Simulation summary

CH3C(C)C adsorbed on Ru(0001); rev-vdW-DF2 (remark: this method missed its lab check); formation energy relative to CH4(g) and H2(g): 3.59 eV
nitrogen-on-oxygen substitutional defect in amorphous indium-gallium-zinc oxide (In:Ga:Zn molar ratio of 3:2:1), O site, original bond lengths 1.84 Å (Ga), 2.08 Å (In), 2.11 Å (In), Fermi energy at the CBM, relative to ½N2 and ½O2; DD-PBE0 (remark: a learned potential made the glass; not checked against measurements, and a related check on crystals missed; one site in one model); energy of formation for charge state +1: 5.53 eV; energy of formation for charge state -1: 4.07 eV
Ir(CH2CHCH2) adsorbed at the (011) face of IrSi with Si termination (axis convention b < a < c); r²SCAN+rVV10//rev-vdW-DF2 (remark: the same calculation in rev-vdW-DF2 missed its lab check); formation energy with Ir(s), CH4(g) and H2(g) as reference states: 2.50 eV
CH2NC/Ir(111); RPBE//rev-vdW-DF2 (remark: the same calculation in rev-vdW-DF2 missed its lab check); formation energy relative to CH4(g), NH3(g) and H2(g): 3.55 eV